compound  space group  case  functional  mean in-plane tensile surface stress [N/m]
AsSe2  C2/m  (31-2) surface, ending in Se over Se and Se  r2SCAN+rVV10  -0.5
rhombohedral AgBiSe₂  -  (101̄1) surface, top layer a half-occupied layer of Ag, then Se  r2SCAN  -0.4
P₂S₇  P2₁/c  (0 1 0) surface, top layer S, then S, S, S and S  r2SCAN+rVV10  0.0
rock-salt ScBi  Fm-3m  (110) surface, ending in ScBi over ScBi  r2SCAN+rVV10  1.5